DFT results

Within HSE, Al₅Mo (Amm2, No. 38) (remark: without LO-TO splitting) is found to have a highest-frequency Γ mode without LO–TO splitting of 357 cm^-1. Zn₂Be₃S₅ (R3m, No. 160) was studied in r²SCAN (remark: without LO-TO splitting), where its highest-frequency Γ mode without LO–TO splitting equals 636 cm^-1. InSc₂CdN (P4/mmm, No. 123) was studied in GGA-PBEsol (remark: without LO-TO splitting), where its highest-frequency Γ mode without LO–TO splitting equals 417 cm^-1. Within GGA-PBEsol, AlAu₄Sc (F-43m, No. 216) (remark: without LO-TO splitting) is found to have a highest-frequency Γ mode without LO–TO splitting of 253 cm^-1. Within MACE-MPA-0+D3(BJ) (machine-learned potential), AgCaSeCl (R-3m, No. 166) (+1.5% (0001) biaxial strain) (remark: without LO-TO splitting) is found to have a highest-frequency Γ mode without LO–TO splitting of 248 cm^-1. Within DFT-LDA, hcp Pt (remark: without LO-TO splitting) is found to have a highest-frequency Γ mode without LO–TO splitting of 194 cm^-1. RuSrO₄F (C2/m, No. 12) (in the CaRuO₄F lattice) was studied in SevenNet-l3i5 (machine-learned potential) (remark: without LO-TO splitting), where its highest-frequency Γ mode without LO–TO splitting equals 876 cm^-1. Within MACE-MPA-0 (machine-learned potential), Ir2AgAuSn8 (I4/mmm) (+6.75% shear strain between [001] and [100]) (remark: without LO-TO splitting) is found to have a highest-frequency Γ mode without LO–TO splitting of 147 cm^-1. Within HSE, Ca₄N₂ClI (P-6m2, No. 187) (uniaxial strain ∥ [11-20]: -3%) (remark: without LO-TO splitting) is found to have a highest-frequency Γ mode without LO–TO splitting of 512 cm^-1. MnP-type VS (+1% biaxial (001) strain at constant perpendicular cell length) was studied in CHGNet 0.3.0 (machine-learned potential) (remark: without LO-TO splitting), where its highest-frequency Γ mode without LO–TO splitting equals 355 cm^-1. Pb2Ag2SeTeF2 (P4mm) was studied in r²SCAN (remark: without LO-TO splitting), where its highest-frequency Γ mode without LO–TO splitting equals 243 cm^-1. Al₂VHf₃C₂ (P3m1, No. 156) was studied in HSE (remark: without LO-TO splitting), where its highest-frequency Γ mode without LO–TO splitting equals 640 cm^-1.